First-principles data

When LiBC (P4/mbm) is calculated with r²SCAN, the D_calc is 1.84 g cm⁻³, the energy relative to competing phases is 347 meV atom⁻¹, the E_coh is 5.23 eV per atom and the electronic density of states at the Fermi level N(EF) is 0.09 per eV per atom.